crystal  symmetry  theory  remark  energy per atom referenced to the R-3c structure [meV/atom]
LiNbO3  C2/m  r2SCAN  -  27.78
AgLaO3  Pm-3m  PBEsol  -  176.2
In2O3 (indium sesquioxide)  R-3  LAK  doubtful: it includes the strain energy of another functional's geometry  78.81
cubic lanthanum gallate  -  PBE  -  57.32
YScO3 (yttrium scandate)  Imma  PBE  doubtful: it includes the strain energy of another functional's geometry  -29.31
YAP (yttrium orthoaluminate)  -  MACE-MPA-0 (machine-learned potential)  -  -29.03
TiYO3  Pm-3m  PBEsol+U  doubtful: it includes the strain energy of another functional's geometry  255.1
cubic LaAlO3  Pm-3m  LDA (VWN)  doubtful: it includes the strain energy of another functional's geometry  2.35
cubic perovskite lanthanum indate  -  optB88-vdW  doubtful: it includes the strain energy of another functional's geometry  258.3
InF3 (indium(III) fluoride)  P321  LAK  doubtful: it includes the strain energy of another functional's geometry  24.51